Computed values

Calculations on AgYSe2 in P3m1 with r²SCAN + spin-orbit coupling yield a r²SCAN bandgap including SOC of 1.98 eV.
With r²SCAN + spin-orbit coupling, we obtain for GaNa2K3Br6 in C2/m a r²SCAN bandgap including SOC of 3.74 eV.
Calculations on B1 CaPo with r²SCAN + spin-orbit coupling yield a r²SCAN bandgap including SOC of 0.97 eV.
Calculations on AlHg2KBr4 in P1 with r²SCAN + spin-orbit coupling yield a r²SCAN bandgap including SOC of 2.12 eV.
With r²SCAN + spin-orbit coupling, we obtain for Ba(OH)I in Pnma a r²SCAN bandgap including SOC of 4.49 eV.
Calculations on C8H6Cl2O2 in P-1 with r²SCAN + spin-orbit coupling yield a r²SCAN bandgap including SOC of 3.56 eV.
Calculations on LiAuGa2S4 in I-4 with r²SCAN + spin-orbit coupling yield a r²SCAN bandgap including SOC of 1.73 eV.
With r²SCAN + spin-orbit coupling, we obtain for Zr2N2Se in P-3m1 a r²SCAN bandgap including SOC of 0.63 eV.
With r²SCAN + spin-orbit coupling, we obtain for RuNaRbO3 in C2/c a r²SCAN bandgap including SOC of 0.81 eV.
With r²SCAN + spin-orbit coupling, we obtain for K9BiP4S16 in P21212 a r²SCAN bandgap including SOC of 1.80 eV.
Calculations on C14H18Cl3NO2S in P21 with r²SCAN + spin-orbit coupling yield a r²SCAN bandgap including SOC of 3.76 eV.
With r²SCAN + spin-orbit coupling, we obtain for C15H17N3OS in P-1 a r²SCAN bandgap including SOC of 2.68 eV.
Calculations on Bi2Mg6AsN in Fm-3m with r²SCAN + spin-orbit coupling yield a r²SCAN bandgap including SOC of 0.34 eV.
Calculations on SrCl2F8 in I422 with r²SCAN + spin-orbit coupling yield a r²SCAN bandgap including SOC of 3.91 eV.
Calculations on InScAg2S4 in I-4 with r²SCAN + spin-orbit coupling yield a r²SCAN bandgap including SOC of 1.91 eV.
Calculations on SnAg2Te3 in Cc with r²SCAN + spin-orbit coupling yield a r²SCAN bandgap including SOC of 0.00 eV. In the lab, SnAg2Te3 (phase not stated) shows a band gap of 0.08 eV (thermal gap, transport).